Calculated properties

Within transition-state theory on r2SCAN+rVV10, one He atom in amorphous HfO2 (at one cell's bottleneck, in a ring of 5 Hf and 5 O atoms, centred 0.93 Å from the nearest atom of the undisturbed glass, closest contact He to Hf 1.95 Å) (remark: not checked against measurements; a learned potential made the glass; bonds of the glass change; uncertain by an order of magnitude or more; a real film may be far more permeable) is found to have a log10 of the permeability in mol/(m s Pa) (that cell's, dilute gas, 25 °C) of -35.5, a log10 of the permeability in mol/(m s Pa) (that cell's, dilute gas, 200 °C) of -27.3 and a log10 of the permeability in mol/(m s Pa) (that cell's, dilute gas, 400 °C) of -23.1. Within DD-PBE0, interstitial H in amorphous In-Ga-Zn oxide (In:Ga:Zn = 2:3:1) (174-atom sample no. 1, Fermi level at the conduction band minimum, against ½H2) (remark: a learned potential made the glass; not checked against measurements; includes a lasting rearrangement of the glass) is found to have a formation energy at the most stable site (charge -1, as a hydroxyl beside two trapped electrons) of 0.04 eV. Within r²SCAN, decohesion at a (111) layer of interstitial nitrogen atoms in elemental silicon (Si) (Fd-3m) (1.95 N per nm² or 1 per 4 primitive cells of the plane, neutral cell, cut between atomic planes 2.36 Å apart) (remark: on a k-mesh that may miss the band edges) is found to have a theoretical band gap (rigidly separated, far apart) of 0.04 eV. CH2C/MoSi2(10-11) (hexagonal phase, Si termination) was studied in rev-vdW-DF2 (remark: this method missed its lab check), where its formation energy (against CH4(g) and H2(g)) equals 1.91 eV. The initial uptake of tetrakis(dimethylamido)hafnium after the inhibitor (dimethylamino)trimethylsilane (100 Pa; a full layer wherever it stays) on bare Pt(111) as against amorphous HfO2 with 6.7 × 10¹⁴ OH/cm² (precursor at 10 Pa) was studied in transition-state theory on r2SCAN+rVV10 (no better than guessing on published processes) (remark: this method missed its lab check on sticking probabilities; first steps on ideal surfaces, not a film's selectivity; one patch of a glass that a learned potential made; the limits are for a further step that takes 1 s or no time; this approach missed its lab check on selectivity; uptake on HfO2 is rough; uptake on Pt(111) is rough), where its lower limit of log10 of the uptake rate on Pt(111) over that on HfO2 (150 °C) equals -2.7, its lower limit of log10 of the uptake rate on Pt(111) over that on HfO2 (250 °C) equals -1.9, its upper limit of log10 of the uptake rate on Pt(111) over that on HfO2 (150 °C) equals 10.2 and its upper limit of log10 of the uptake rate on Pt(111) over that on HfO2 (250 °C) equals 8.7. Within PW6B95-D3(BJ)//ωB97X-D3(BJ), the bimolecular gas-phase abstraction step NH2 + SiHCl3 → NH3 + SiCl3 is found to have a reaction enthalpy at 298 K of -68.3 kJ/mol. Within r2SCAN+rVV10, a free-standing (001) film of 6 cation layers cut from polar orthorhombic (Pca21) Hf0.5Zr0.5O2 (polar axis c, Hf and Zr in alternate planes, with 1 × (O replaced by N on the positive face and H⁺ added on the negative face) per 26 Å² cell) (remark: not checked against measurements) is found to have a mean bond length of N bound to 4 cations (at the polarization's positive face) of 2.15 Å, a mean Bader charge of N bound to 4 cations (at the polarization's positive face) of -1.68 e, a mean bond length of O bound to 2 cations (at the polarization's positive face) of 2.04 Å, a mean Bader charge of O bound to 2 cations (at the polarization's positive face) of -1.28 e, a mean bond length of O bound to 3 cations (at the polarization's positive face) of 2.14 Å and a mean Bader charge of O bound to 3 cations (at the polarization's positive face) of -1.37 e. the reaction Ta(N(CH3)2)5(NH)* → Ta(N(CH3)2)4(NH)* + N(CH3)2* on N-terminated ε-TaN(10-11) was studied in r2SCAN+rVV10//rev-vdW-DF2 (remark: this method puts whole depositions too far uphill), where its reaction energy (each species adsorbed separately) equals -2.79 eV. Within rev-vdW-DF2//r2SCAN+rVV10, the reaction Hf(NMe2)4 → C8H23HfN4* + H* (by C-H scission; Hf(NMe2)4 = tetrakis(dimethylamido)hafnium) at a full inhibitor layer of acetic acid (bound by AcOH → C2H3O2* + ½ H2; 7.4 per nm²), less one molecule per cell, on bare W(110) (1.48 nm² cell) (remark: not checked against measurements) is found to have a transition-state energy (relative to the separated reactants) of 1.90 eV, an activation barrier (from the adsorbed state) of 2.34 eV and a shift of the transition-state energy by the inhibitor (inhibited less uninhibited surface, each at its best site) of 4.94 eV. Within ωB97X-D3(BJ), gaseous B(NH2) (name: amidoboron) is found to have a Hirshfeld charge on the B atom of -0.05 e and a Hirshfeld charge on the amido ligand of 0.05 e. a freestanding ZrO2 membrane with (111) faces and 5 cation layers, derived from the polar oIII polymorph (Pca2_1) (polar axis c, with 1 HCl taken up on each face per 46 Å² cell) was studied in one-shot HSE06 on r2SCAN+rVV10 orbitals and geometries (remark: not checked against measurements; it may have no barrier to the lower form; sensitive to the arrangement of H; only metastable; the k-mesh can miss a band edge), where its electron affinity (from the bulk band edge, polarization's positive face) equals 1.58 eV and its electron affinity (from the bulk band edge, polarization's negative face) equals 4.09 eV. A Ga atom (bonded to 6 O at 1.92 to 2.17 Å) in a-InGaZnO (In:Ga:Zn = 1:1:2) (defect-free, quenched sample 2) was studied in HSE06 on r2SCAN geometries (remark: such values missed their lab check; a learned potential made the glass), where its quadrupole coupling C_Q of ⁷¹Ga equals -8.8 MHz. An In atom (neighbours O at 2.11, 2.15, 2.18, 2.21, 2.21 and 2.24 Å; nearest metal Ga at 2.94 Å; 4.65 Å from the defect) at an O vacancy (charge +1; the missing O was bonded to 2 Ga and 3 Zn; nearest metals Ga at 1.6 Å, Zn at 2.3 Å, Zn at 2.4 Å, Ga at 2.4 Å and Zn at 2.4 Å) in low-density a-InGaZnO4 model with ρ = 5.53 g·cm⁻³ was studied in r²SCAN (remark: not checked against measurements; a learned potential made the glass; this method's Ga and In couplings were 30 to 70% too small in two measured radicals; the isotropic part lacks core polarization; this form is never the stable one in HSE06), where its isotropic ¹¹⁵In hyperfine coupling equals 96.2 MHz, its principal ¹¹⁵In hyperfine value (smallest in size) equals 94.2 MHz, its principal ¹¹⁵In hyperfine value (middle in size) equals 94.6 MHz and its principal ¹¹⁵In hyperfine value (largest in size) equals 99.9 MHz. Interstitial O in α-quartz SiO2 (P3221) (charge -1, spin 1/2, about C1 symmetry, nucleus: Si with 5 O at 1.64 to 1.80 Å, 1.7 Å from the atom with the most spin) was studied in HSE06, where its net spin on the atom (in its Voronoi cell) equals -0.014 electrons, its net s spin on the atom (in its PAW sphere) equals -0.006 electrons, its net p spin on the atom (in its PAW sphere) equals -0.007 electrons and its net d spin on the atom (in its PAW sphere) equals 0.001 electrons. The removal of one surface atom as LaCl3(g) on La2O3 (0001) facet (hexagonal phase, hydroxylated with OH, rearranged) with Cl in place of OH at an areal density of 2.5 nm⁻² (1.20 nm² cell) was studied in RPBE//r2SCAN+rVV10 (remark: not checked against measurements; an upper bound), where its removal energy (at the easiest site found, with any ligands taken from the surface) equals 4.17 eV. Within HSE06 on r2SCAN geometries, an O atom (bonded to 4 In at 2.14 to 2.32 Å) in a-InGaZnO (In:Ga:Zn = 10:1:1) (defect-free, quenched sample 2) (remark: such values missed their lab check; a learned potential made the glass) is found to have a quadrupole coupling C_Q of ¹⁷O of 2.52 MHz. The removal of one surface atom as MoF6(g) on initially bare Mo(110), after adsorbing 21.5 F per nm² (0.84 nm² cell) was studied in rev-vdW-DF2//r2SCAN+rVV10 (remark: not checked against measurements; a rebuilt layer, which a real surface needn't reach; an upper bound), where its removal energy (at the easiest site found, with any ligands taken from the surface) equals 0.47 eV. wurtzite ZnO with Li on 4.17% of the cation sites and Sc on 4.17% of the cation sites (stress-free, one quasi-random Zn44Li2Sc2O48 cell, single domain) was studied in GGA-PBEsol (remark: not checked against measurements), where its elastic constant C11 equals 192 GPa, its elastic constant C12 equals 117 GPa, its elastic constant C13 equals 104 GPa, its elastic constant C33 equals 196 GPa and its elastic constant C44 equals 35 GPa. Within ωB97M-V without VV10//ωB97X-D3(BJ), gaseous Te(OH)(OMe) (name: hydroxo(methoxo)tellurium) is found to have a dipole moment of 0.39 D. Within r2SCAN+rVV10, the reaction GeH4(g) + Cl* → H* + GeH3Cl(g) (exchange with a surface group; the two bonds swap partners) at a surface Si atom on Cl-covered Si0.75Ge0.25(001)-2×1, strained to the lattice of Si (−1.0%) (2.36 nm² cell) (remark: not checked against measurements; one random arrangement of the alloy) is found to have an activation barrier (from the adsorbed state) of 1.58 eV, a transition-state energy (relative to the separated reactants) of 1.47 eV, a reverse barrier (from the adsorbed products) of 1.25 eV and an overall barrier (largest rise from any state to a later one, desorption included) of 1.58 eV. Within r2SCAN+rVV10 on rev-vdW-DF2 geometries, an ordered monolayer of the alkyne C20H38 (R-C≡CH → RCC* + ½ H2, R = octadecyl) on Cu(111) (clean surface) (4.55 molecules per nm², 1 per cell) (remark: not checked against measurements) is found to have a reaction energy per molecule (from the uncoated surface and the gas, negative if favourable) of -2.41 eV and a work function of the uncoated surface of 4.96 eV. Within CCSD(T)//ωB97X-D3(BJ), gaseous TiCpH (name: (cyclopentadienyl)hydridotitanium) (remark: not checked against measurements; a ground state's spin is unsure; more diffuse functions might bind the anion more) is found to have an adiabatic electron affinity of 0.24 eV and an anion vertical detachment energy of 0.24 eV. Within r²SCAN, an H atom (neighbours Ga at 1.53 Å (which has 3 O), In at 2.32 Å (5 O); nearest O at 2.09 and 2.52 Å) at interstitial H (charge -1; as H on metal; nearest metals Ga at 1.5 Å, In at 2.3 Å, Zn at 2.5 Å, Zn at 2.5 Å and Zn at 3.1 Å) in a-InGaZnO (In:Ga:Zn = 1:1:4) (remark: such values missed their lab check, which had only other elements; a learned potential made the glass; usually not the lowest form at this charge; includes a lasting rearrangement of the glass) is found to have a quadrupole coupling C_Q of ²H of 0.082 MHz and a field-gradient asymmetry η of 0.15. A missing Si atom adjacent to a missing C atom in 4H-carborundum (4H polytype, charge 0, spin 1, on the hexagonal site of Si and the quasi-cubic site of C, about Cs symmetry, nucleus: Si with 4 C at 1.83 to 1.90 Å, 1.83 Å from the atom with the most spin, mean of 2 alike) was studied in HSE06 (remark: the ground state is unsure; the isotropic part lacks core polarization), where its isotropic ²⁹Si hyperfine coupling a equals 9.65 MHz and its axial ²⁹Si hyperfine coupling b (A∥ = a + 2b) equals -0.38 MHz.